Calculated properties

[r2SCAN+rVV10] Bi2OS2 (P4/nmm): lattice thermal conductivity along the most conductive direction at 300 K (BTE, r2SCAN) = 3.89 W/mK
[r2SCAN] MgBe2O3 (Cmc21), temperature: 300: lattice thermal conductivity along the most conductive direction at 300 K (BTE, r2SCAN) = 39.31 W/mK, average lattice thermal conductivity κL at 300 K without isotope scattering (Boltzmann transport equation, r2SCAN) = 33.95 W/mK, fractional four-phonon contribution to the inverse lifetime of heat-carrying phonons at 300 K from Boltzmann transport theory at the r2SCAN level = 5.3 %, cutoff MFP giving half of the total lattice thermal conductivity at 300 K by the BTE with the r2SCAN meta-GGA = 122.8 nm, κph,a (300 K, r2SCAN BTE) = 27.32 W/mK, κ_lat,b (300 K, BTE, r2SCAN) = 32.59 W/mK
[r2SCAN] GaN (gallium nitride) (P42/mnm, #136): lattice thermal conductivity along the most conductive direction at 300 K (BTE, r2SCAN) = 183.46 W/mK
[r2SCAN] BePd2S3 (P-4m2), temperature: 300: lattice thermal conductivity along the most conductive direction at 300 K (BTE, r2SCAN) = 39.22 W/mK, average lattice thermal conductivity κL at 300 K without isotope scattering (Boltzmann transport equation, r2SCAN) = 31.96 W/mK, fractional four-phonon contribution to the inverse lifetime of heat-carrying phonons at 300 K from Boltzmann transport theory at the r2SCAN level = 8.9 %, cutoff MFP giving half of the total lattice thermal conductivity at 300 K by the BTE with the r2SCAN meta-GGA = 107.0 nm, κph,a (300 K, r2SCAN BTE) = 39.22 W/mK, κ_lat,b (300 K, BTE, r2SCAN) = 39.22 W/mK